Simulation summary

BaPd2InAl in Cmme, Sr substituting for Ba, 1 in 6 by PET-OMat-S (machine-learned potential) → substitution energy -0.25 eV
zeta′-Au$_{5}$Sn, substitutional Ni impurity at the Sn site (NiSn), substituted fraction x = 1/4 by optB86b-vdW (remark: doubtful: it includes the strain energy of another functional's geometry) → substitution energy 0.93 eV
YbMnSb2 in P4/nmm, Fe substituting for Mn, 1 in 8 by SevenNet-l3i5 (machine-learned potential) → substitution energy 0.17 eV
NiAu$_{7}$ in Fm$\bar{3}$m, #225, substitutional In impurity at the Au site (InAu) (next to 10 Au and 2 Ni), substituted fraction x = 1/28 by r2SCAN+SOC → substitution energy -0.63 eV
SrCa$_{2}$Ga$_{2}$ in I4/mmm, #139, substitutional Ta impurity at the Sr site (TaSr), substituted fraction x = 1/5 by DFT (r2SCAN) → substitution energy 4.10 eV
Ba5SbP2 in Fmmm, Te substituting for P, 1 in 8 by r2SCAN+SOC (remark: doubtful: it includes the strain energy of another functional's geometry) → substitution energy -0.44 eV
Sn$_{2}$PtS$_{2}$Se$_{4}$ in P3m1, #156, substitutional P impurity at the S site (PS) (next to 3 Pt), substituted fraction x = 1/8 by SevenNet-0 (machine-learned potential) (remark: doubtful: it includes the strain energy of another functional's geometry) → substitution energy 0.07 eV
Cs$_{4}$FeO$_{3}$ in P$\bar{1}$, #2, substitutional Au impurity at the Fe site (AuFe), substituted fraction x = 1/4 by DFT (r2SCAN) → substitution energy 1.96 eV
Ti2Si3Nb2C7 in Cm, W substituting for Nb (site 2 of 2), 1 in 6 by PET-OMAD-S (machine-learned potential) → substitution energy 0.68 eV
AgCoF4 in P2/m, Rh substituting for Co, 1 in 4 by vdW-DF-cx (remark: doubtful: it includes the strain energy of another functional's geometry) → substitution energy 0.72 eV
Fe3Al2Ge in P63/mmc, Ru substituting for Fe, 1 in 18 by DFT (r2SCAN) → substitution energy -0.31 eV
Y$_{4}$AgIn in P4/mmm, #123, substitutional Pt impurity at the Ag site (PtAg), substituted fraction x = 1/4 by DFT (r2SCAN) → substitution energy -1.96 eV